amorphous HfO2 with 6.7 OH/nm², reaction O-H* + HfCl4 → O-HfCl3* + HCl at a full inhibitor layer of benzoic acid (bound by PhCOOH + OH* → C7H5O2* + H2O; 5.0 per nm²), less one molecule per cell,, in-plane cell area 1.19 nm², pressure of the gas 10 Pa / transition-state theory on r²SCAN+rVV10 (remark: not checked against measurements; a higher saddle may lie on the way; a surface atom is drawn up, over an unknown barrier; an unconfirmed saddle; one patch of a glass that a learned potential made; the inhibitors move aside, over an unknown barrier; with estimated vibrations) / log10 of the net rate per site in s⁻¹ at 150 °C, ignoring competing reactions: -2.9 / log10 of the net rate per site in s⁻¹ at 250 °C, ignoring competing reactions: -2.4 / log10 of the net rate per site in s⁻¹ at 350 °C, ignoring competing reactions: -2.1
clean Cu(111) surface, reaction HfCpCl3 → Hf(C5H5)Cl2* + Cl* (HfCpCl3 = trichloro(cyclopentadienyl)hafnium) at a full inhibitor layer of acetic acid (bound by AcOH → C2H3O2* + ½ H2; 6.7 per nm²), less one molecule per cell,, in-plane cell area 1.48 nm², pressure of the gas 10 Pa / transition-state theory on rev-vdW-DF2//r²SCAN+rVV10 (remark: not checked against measurements; from a constrained structure, not a true saddle; the inhibitors move aside, over an unknown barrier; the product can fall back, so it assumes a further step that takes 1 s; the top may be a constrained point on the way into the layer; with estimated vibrations) / log10 of the net rate per site in s⁻¹ at 150 °C, ignoring competing reactions: -8.1 / log10 of the net rate per site in s⁻¹ at 250 °C, ignoring competing reactions: -9.2 / log10 of the net rate per site in s⁻¹ at 350 °C, ignoring competing reactions: -9.9
amorphous SiO2 with 4.1 OH/nm², reaction O-[C3H9Si]* + AlHMe2 → O-AlHMe* + [C3H9Si]Me (AlHMe2 = hydridodimethylaluminium) at a full inhibitor layer of (dimethylamino)trimethylsilane (bound by SiMe3(NMe2) + H* → SiC3H9* + C2H7N; 2.8 per nm²), less one molecule per cell,, in-plane cell area 1.45 nm², pressure of the gas 10 Pa / transition-state theory on rev-vdW-DF2//r²SCAN+rVV10 (remark: not checked against measurements; one patch of a glass that a learned potential made; the slab has a lower form; with estimated vibrations) / log10 of the net rate per site in s⁻¹ at 150 °C, ignoring competing reactions: -12.1 / log10 of the net rate per site in s⁻¹ at 250 °C, ignoring competing reactions: -10.1 / log10 of the net rate per site in s⁻¹ at 350 °C, ignoring competing reactions: -8.7
bare TiN(100), reaction NiCp2 → C10H9Ni* + H* (by C-H scission, with the H going to the surface's N; NiCp2 = bis(cyclopentadienyl)nickel), 1.16 nm² cell, gas at 10 Pa / transition-state theory on r²SCAN+rVV10 (remark: this method missed its lab check on sticking probabilities; a higher saddle may lie on the way; a lower path may exist; the adsorbed molecule has a nearly broken bond; the product can fall back, so it assumes a further step that takes 1 s; with estimated vibrations) / log10 of the net rate per site in s⁻¹ at 150 °C, ignoring competing reactions: -8.5 / log10 of the net rate per site in s⁻¹ at 250 °C, ignoring competing reactions: -6.9 / log10 of the net rate per site in s⁻¹ at 350 °C, ignoring competing reactions: -5.8 / log10 of the net rate per site in s⁻¹ at 450 °C, ignoring competing reactions: -5.5
bare W(110), reaction Hf(MeCp)2Me2 → Hf(MeCp)Me2* + MeCp* (Hf(MeCp)2Me2 = dimethylbis(methylcyclopentadienyl)hafnium) at a full inhibitor layer of butanethiol (bound by BuSH → C4H9S* + ½ H2; 6.1 per nm²), 1.48 nm² cell, gas at 10 Pa / transition-state theory on r²SCAN+rVV10 (remark: not checked against measurements; a structure isn't fully relaxed; a surface atom is drawn up, over an unknown barrier; from a constrained structure, not a true saddle; its electronic state is in doubt; the final products' energy is unknown; the inhibitors move aside, over an unknown barrier; the top may be a constrained point on the way into the layer; with estimated vibrations) / log10 of the net rate per site in s⁻¹ at 150 °C, ignoring competing reactions: -114.4 / log10 of the net rate per site in s⁻¹ at 250 °C, ignoring competing reactions: -93.2 / log10 of the net rate per site in s⁻¹ at 350 °C, ignoring competing reactions: -78.7
clean Ru(0001) surface, reaction [C8H17O3P]H* + Hf(NMe2)4 → [C8H17O3P]Hf(NMe2)3* + HNMe2 (Hf(NMe2)4 = tetrakis(dimethylamido)hafnium) at a full inhibitor layer of octylphosphonic acid (bound by OctPO3H2 → PC8H18O3* + ½ H2; 5.7 per nm²), less one molecule per cell,, in-plane cell area 1.57 nm², pressure of the gas 10 Pa / transition-state theory on r²SCAN+rVV10 (remark: not checked against measurements; a lower path may exist; from a constrained structure, not a true saddle; the final products' energy is unknown; the reference layer relaxed to a lower form; with estimated vibrations) / log10 of the net rate per site in s⁻¹ at 150 °C, ignoring competing reactions: -62.2 / log10 of the net rate per site in s⁻¹ at 250 °C, ignoring competing reactions: -51.6 / log10 of the net rate per site in s⁻¹ at 350 °C, ignoring competing reactions: -44.3